Simulation summary

r²SCAN+rVV10 run on isolated slab with 5 metal-atom layers built from bulk ferroelectric Pca21 Hf0.5Zr0.5O2 in the (111) orientation, c as the polar axis, Hf layers alternating with Zr layers, 45 Å² surface cell with 1 H⁺ bound to the negative side and 1 OH⁻ to the positive side (remark: not checked against measurements) finished: surface stress along the cell's 7.14 Å edge (positive if tensile) = 5.31 N/m, surface stress perpendicular to the cell's 7.14 Å edge (positive if tensile) = 2.90 N/m, magnitude of the shear surface stress along the cell's 7.14 Å edge = 0.14 N/m